Simulation summary

Calculations on Zn3CdP8 in C222, #21 with PET-OMAD-S (machine-learned potential) yield a polycrystalline shear wave velocity of 2.846 km s⁻¹ and a θD from the mean sound velocity of 353.6 K.